PtTiSi [No. 216] by optB88-vdW -> computed band gap 0.91 eV
HfGeW2O10 [Pmm2] by rVV10 -> computed band gap 0.20 eV
Pb6S5Se [No. 164] by HSE06@PBE -> computed band gap 0.62 eV
chalcopyrite CaGeN2 by GGA-PBEsol -> computed band gap 2.76 eV
Al2Sc3N5 [No. 12] by WC -> computed band gap 0.51 eV
LaSr [No. 187], (11-20) slab, 11.6 Å thick layer by PBE+D3(BJ) -> computed band gap 0.00 eV
ReW2NbS8 [No. 25] by DFT-LDA -> computed band gap 0.00 eV
Sn2GeTe3 [No. 12] by GGA-PBEsol (remark: doubtful: the gap is so narrow that the bands may be crossed or inverted) -> computed band gap 0.03 eV
graphite (C) [P63/mmc] by HSE03 -> computed band gap 0.00 eV [observed: band gap 0.0 eV (graphite, 0 K)]
rock-salt InN [Fm-3m], (001) surface, 14.0 Å film by WC -> computed band gap 0.00 eV [observed: bulk InN (P63mc): band gap 0.7 eV (300 K, direct)]
ZnCd2S2Se [No. 44] by HSE06@PBE -> computed band gap 1.75 eV
In3YO6 [No. 7] by GGA-PBEsol -> computed band gap 1.82 eV
HgMgS2 [No. 160] by HSE06@PBE -> computed band gap 1.64 eV
RbAgHfTe3 [P21/m], (001) surface, 10.0 Å film by HSE -> computed band gap 1.48 eV
WSBr [No. 216], (001) slab, 5.0 Å thick layer by HSE06@PBE -> computed band gap 1.09 eV
ZrHf4C4N [No. 44] by r²SCAN -> computed band gap 0.00 eV